First-principles data

| compound | symmetry | case | functional | result |
|---|---|---|---|---|
| tantalum | #229 | Fe diffusing interstitially | DFT-r2SCAN | Bader charge of Fe (in the lowest state) -1.24 e; magnetic moment of Fe (in the lowest state) 0 μB; relaxation volume (in the lowest state) 16.2 Å³; shortest Fe-Ta distance (in the lowest state) 2.18 Å |
| divanadium nitride | #162 | Fe diffusing interstitially | DFT-r2SCAN | Bader charge of Fe (at the transition state) -0.38 e; magnetic moment of Fe (at the transition state) 1.06 μB; relaxation volume (at the transition state) 11.5 Å³; shortest Fe-V distance (at the transition state) 1.96 Å; shortest Fe-N distance (at the transition state) 2.12 Å |
| titanium silicon carbide | #194 | Fe dopant on a C site (Fe_C) | DFT-r2SCAN | Bader charge of Fe -1.08 e; magnetic moment of Fe 0 μB; relaxation volume 11.4 Å³; shortest Fe-Ti distance 2.10 Å; shortest Fe-Si distance 2.55 Å |
| tungsten disilicide | #139 | Fe diffusing by the vacancy mechanism, on W's site, paired with a vacancy of W | DFT-r2SCAN | Bader charge of Fe (at the transition state) 0.01 e; magnetic moment of Fe (at the transition state) 1.57 μB; relaxation volume (at the transition state) 4.0 Å³; shortest Fe-Si distance (at the transition state) 2.34 Å |
| titanium diboride | #191 | Fe diffusing interstitially | DFT-r2SCAN | Bader charge of Fe (at the transition state) -0.36 e; magnetic moment of Fe (at the transition state) 0 μB; relaxation volume (at the transition state) 16.0 Å³; shortest Fe-B distance (at the transition state) 1.87 Å; shortest Fe-Ti distance (at the transition state) 1.89 Å |
| iridium monosilicide | #62 | Fe dopant on an Ir site (Fe_Ir) | DFT-r2SCAN | Bader charge of Fe 0.35 e; magnetic moment of Fe 2.47 μB; relaxation volume -1.4 Å³; shortest Fe-Si distance 2.41 Å; shortest Fe-Ir distance 2.69 Å |